1. diamond(110) surface, elsewhere covered by H, reaction CH3* → CH2* + H* (decomposition of an adsorbed fragment; the group's H moves to a surface C atom that is bonded to its site) at two bonded surface atoms (C-CH3 and bare C), simulation cell of area 1.07 nm²: r2SCAN+rVV10 (remark: charges from the smooth valence density) transition-state Bader charge of the reacting hydrogen atom 0.06 e
2. dried amorphous SiO2, with strained, exposed Si and 1.4 free OH per nm², O atom (bonded to C and Si; accepting an H bond from O; one of 3 alike) of intact adsorbed (3-aminopropyl)triethoxysilane, coverage 0.69 per nm²: r2SCAN ΔSCF on r2SCAN+rVV10 geometries (remark: its lab check passed, but had no case like this; one small patch, and a learned potential made the glass; the surface is metastable, as it has a lower form) O 1s binding energy (referenced to the vacuum level of the adsorbate-free surface, calibrated to one measured line) 538.19 eV, O 1s BE shift from the substrate signal 0.02 eV, initial-state contribution to the O 1s core-level shift relative to the substrate peak 0.27 eV, relaxation contribution to the O 1s chemical shift with respect to the substrate peak -0.25 eV
3. reactant complex of the gas-phase ligand exchange Cu(hfac)(cod) + BH3 → CuH(cod) + BH2OC(CF3)(CHC(CF3)(O)), singlet; cod: 1,5-cyclooctadiene, hfac: hexafluoroacetylacetonate: ωB97X-D3(BJ) boron–oxygen distance for the bond that the reaction forms 1.65 Å, Mayer bond order (MBO) of the B–O bond created during the reaction 0.45
4. the gas-phase oxidative addition PtCl2(CO)2 + PH3 → PtH(PH2)Cl2(CO)2: PW6B95-D3(BJ)//ωB97X-D3(BJ) (remark: the same calculation in ωB97M-V missed its lab check on activation energies) activation enthalpy at 298 K relative to the separated reactants on the singlet surface 139.6 kJ mol⁻¹
5. α-Ga2O3 (R-3c) containing 2.6×10²¹ cm⁻³ substitutional W on Ga sites (6.25% site fraction), periodically doped with neutral impurities, r2SCAN cell parameters from before doping, excluding SOC: LAK on r2SCAN geometries (remark: not checked against measurements) root-mean-square matrix element for electron scattering by dopants, multiplied by the cell volume, at wavevector transfer 0.86 Å⁻¹ and 1.91 eV from the band edge 12 eV Å³
6. Bi3SbTe6 (space group R-3m), K_i center, atomically ordered alloy: r2SCAN+rVV10 with HSE06 band edges (remark: a lower state may be missing; this method missed its lab check) most positive stable charge 1 e, lowest stable charge state 0.00 e
7. amorphous InGaZnO_x (In/Ga/Zn molar ratio 1/1/4), Ga atom (bonded to 4 O; 3.07 Å from the defect) at an O vacancy holding two H (charge +2; as one H on metal and a hydroxyl; the missing O was bonded to 2 In and 2 Zn; nearest metals In at 1.9 Å, Zn at 2.1 Å, Zn at 2.2 Å, Ga at 3.1 Å and In at 3.2 Å): LAK on r2SCAN geometries (remark: such values missed their lab check; a learned potential made the glass) C_Q(⁷¹Ga) 13.8 MHz
8. amorphous InGaZnO_x (In/Ga/Zn molar ratio 4/1/1), O atom (bonded to 4 In; 3.16 Å from the defect) at an O vacancy holding one H (charge +1; as H on metal; the missing O was bonded to 3 In; nearest metals In at 2.1 Å, In at 2.2 Å, In at 2.2 Å, In at 3.0 Å and In at 3.5 Å): r2SCAN meta-GGA (remark: not checked against measurements; a learned potential made the glass; without the cell's charged background, about 0.2 eV higher per unit of positive charge; with the core hole its sign may differ) initial-state ΔBE(O 1s) vs. the O mean in the defect-free film 0.28 eV, change in the atom's initial-state O 1s binding energy on introducing the defect 0.13 eV
9. RhSi (space group Pnma), rhodium atoms randomly occupying silicon lattice sites, 24% of Si sites, equivalent to 12.0 per 100 total lattice sites: DFT (PBEsol) (remark: the lattice partly rebuilt itself on relaxing; a cell changed shape, which a film might not allow; not fully relaxed) atomic RMSD from ideal lattice sites 0.50 Å, maximum principal strain across cells, referenced to the volume-matched perfect crystal, with an uncertainty of up to 2 percentage points 10.2 %
10. CHOH adsorbed on Ir(211) precovered with 1.6 (Cp) per nm², 1.82 nm² cell: rev-vdW-DF2 shortest interfacial C–Ir bond, adsorbate C to surface Ir 2.08 Å, internal C-H bond length of the adsorbate 1.10 Å, internal C-O bond length of the adsorbate 1.37 Å, internal O-H bond length of the adsorbate 0.99 Å
11. pseudomorphic Al0.25Ga0.75N on GaN(0001), N atom (bonded to 4 Ga at 1.95 to 2.08 Å; 3.0 Å from the defect's centre; 6.2 Å into the GaN from the interface at the N face (000-1) of GaN) at an N vacancy (charge -1; 6.2 Å into the GaN from the interface at the N face (000-1) of GaN) in a stack: PBEsol ΔSCF on HSE06 geometries (remark: atoms' shifts narrowly missed their lab check; one small model of the interface; the alloy is an ordered stand-in) N 1s core-level shift (CLS) referenced to the same atom in the defect-free cell -0.38 eV, initial-state part of the defect-induced N 1s BE shift (same atom, with vs. without the defect) -0.20 eV, contribution of final-state screening to the nitrogen 1s XPS shift compared with the same atom without the defect -0.18 eV
12. parallel-plate capacitor of wurtzite-type Al0.67Sc0.33N(0001) with both Mo(110) plates grounded, 8 cation planes thick, ordered alloy with zigzag chains of the rarer cation, bcc Mo strained to fit the film, abrupt single-domain model, with Ru in place of the metal of the electrode's first plane at its top interface, polarized toward the top interface, planes counted from the interface that the polarization points away from: r2SCAN+rVV10 (remark: not checked against measurements; an electrode reconstructed) mean Bader charge per cation in cation plane 7 2.22 e, mean Bader charge per cation in cation plane 8 2.11 e
13. Si at the Σ11 [1-10] symmetric tilt grain boundary with (332) boundary plane in fcc Al, occupying Al lattice sites, 0.89 solutes per nm²: r2SCAN + Landauer transport (remark: this method missed its lab check on pure metals' clean boundaries; may not be converged) additional specific resistance due to the solute -0.004 fΩ m², AR 0.363 fΩ m², average electron reflection coefficient 33.5 %, Landauer G/A 0.9240 ×10¹⁵ S/m²
14. hydroxylated (-111) surface of monoclinic HfO2 with 2.3 terminal and 2.3 bridging OH groups per nm², surface Hf atom (bonded to 6 O, and to Br of the adsorbate; 1.8 Å below the adsorbate-free surface's top heavy atom) beside the adsorbed product of the step O-HfBr3* + H2O → O-HfBr2(OH)* + HBr (earlier: HfBr4 binds at O-H and loses Br as HBr), adsorption density 0.76 nm⁻²: r2SCAN ΔSCF on r2SCAN+rVV10 geometries (remark: its lab check passed, but had no case like this; its calibration, in a metal, may not carry over; the product may have lower forms; less sure for a transition metal in a compound) Hf 4f7/2 binding energy (referenced to the vacuum level of the adsorbate-free surface, calibrated to one measured line) 21.45 eV
15. clean (10-10)-oriented AlN surface, surface N atom (bonded to 3 Al, and to Si of the adsorbate; 0.1 Å above the adsorbate-free surface's top heavy atom) beside the adsorbed product of the step SiH3(NiPr2) → SiH3* + NiPr2*, adsorption density 1.08 nm⁻²: r2SCAN on r2SCAN+rVV10 geometries (remark: the product may have lower forms) net Bader charge of the nitrogen atom in the ground state -2.38 e, Bader charge on N in the core-hole state, including the charge of the hole -1.77 e
16. Ti (space group P63/mmc), cleavage along the (10-11) plane, interlayer spacing 1.86 Å at the cleavage plane: r2SCAN meta-GGA (remark: in r2SCAN the structure is unstable, or nearly so, even before it's strained; r2SCAN probably overstates the clean faces' magnetism) energy per unit area to pull the two half-crystals rigidly apart by 1.4 Å 2.195 J/m^2, energy per unit area to pull the two half-crystals rigidly apart by 1.9 Å 2.949 J/m^2, energy per unit area to pull the two half-crystals rigidly apart by 2.6 Å 3.624 J/m^2, energy per unit area to pull the two half-crystals rigidly apart by 3.6 Å 4.032 J/m^2, unrelaxed W_sep at large separation 4.132 J/m^2
17. MgCl2(10-14), reaction Mg* + 2 Cl* + Htfac(g) → Mg vacancy + MgCl(tfac)(g) + HCl(g) (tfac = trifluoroacetylacetonate) at a top Mg atom (originally bonded to 5 Cl), 1.56 nm² cell: rev-vdW-DF2//r2SCAN+rVV10 (remark: r2SCAN+rVV10 missed its lab check on which materials etch) overall reaction energy per removed atom 2.47 eV
18. amorphous Ga-Zn oxide (Ga:Zn = 5:1), Ga atom (bonded to 4 O; 2.57 Å from the defect) at interstitial H (charge -1; as a hydroxyl; nearest metals Ga at 2.3 Å, Ga at 2.6 Å, Ga at 2.7 Å, Zn at 3.0 Å and Ga at 3.2 Å): r2SCAN meta-GGA (remark: not checked against measurements; a learned potential made the glass; metals trap two of the electrons; includes a lasting rearrangement of the glass; without the cell's charged background, about 0.2 eV higher per unit of positive charge; with the core hole its sign may differ) initial-state ΔBE(Ga 1s) vs. the Ga mean in the defect-free film -0.26 eV, change in the atom's initial-state Ga 1s binding energy on introducing the defect -0.13 eV
19. β-Ga2O3 (space group C2/m), Li_Ga-Al_Ga complex, charge 0, spin 1, on the Ga site with 4 O at a mean 1.84 Å and the Ga site with 6 O at a mean 2.00 Å, about C1 symmetry: HSE06 hybrid DFT combined contribution of all aluminum atoms to the net spin magnetisation -0.01 electrons, combined contribution of all gallium atoms to the net spin magnetisation -0.04 electrons, combined contribution of all lithium atoms to the net spin magnetisation -0.01 electrons, combined contribution of all oxygen atoms to the net spin magnetisation 2.05 electrons
20. ZrHfO4 (space group Pc), Y_Hf-Mg_Hf complex, polar orthorhombic phase, Hf and Zr in alternate (001) planes, charge 0, spin 1/2, about C1 symmetry, nucleus: Zr with 7 O at 2.05 to 2.27 Å, 2.09 Å from the atom with the most spin: PBEsol on HSE06 geometries (remark: a lower, rearranged state exists; the isotropic part is numerically unsure by about 3 MHz; the isotropic part lacks core polarization) ⁹¹Zr Fermi contact term A_iso 10.8 MHz
21. EtOH adsorbed on bare β-Si3N4(10-10), associative (non-dissociative) adsorption at 0.76 nm⁻²: rev-vdW-DF2//r2SCAN+rVV10 (remark: not checked against measurements; a bond of the surface opens) E_ads (negative for stable adsorption) -1.91 eV
22. thermal atomic layer deposition of Mo5Si3 from Mo(C6H6)2, followed by SiCl4 and then H2, on the Si-terminated Mo5Si3(110) surface, doses: 10 Pa for 2 s then 100 Pa for 10 s then 100 Pa for 10 s, with 5 s purges: a mean-field microkinetic model on r2SCAN+rVV10//rev-vdW-DF2 (worse than guessing on published processes) (remark: this model missed its lab check; the model has no sink for the precursor's carbon, so any that stays limits growth; no growth of Mo5Si3; that may be false, as this functional puts deposition too far uphill; the lack of growth may be false, as a ligand can't leave in the model) net areal density of Mo atoms added per cycle at 400 °C 0.00 atoms/nm², net areal density of Si atoms added per cycle at 400 °C 0.061 atoms/nm²
23. amorphous InGaZnO_x (In/Ga/Zn molar ratio 1/3/2), Zn atom (bonded to 4 O at 1.89 to 2.11 Å), melt-quench model no. 8, without defects: LAK on r2SCAN geometries (remark: such values missed their lab check; a learned potential made the glass) QCC C_Q for Zn-67 -23.0 MHz
24. rhenium in place of an ruthenium atom in amorphous Ru72B28, averaged over sites: r2SCAN meta-GGA (remark: a learned potential made the glass) Bader partial charge of rhenium 0.43 e, atoms-in-molecules (AIM) volume of Re 13.7 Å³, local magnetic moment of Re 0 μB, nearest-neighbor distance of Re 2.22 Å